Q: What does r2SCAN meta-GGA give for MoNbSi2 [R-3m]?
A: The volume is 16 Å³/atom.

Q: What does SevenNet-l3i5 (machine-learned potential) give for HfO$_{4}$Sn [No. 11] (P21/m ordering, 40% unlike pairs)?
A: The volume is 12 Å³/atom.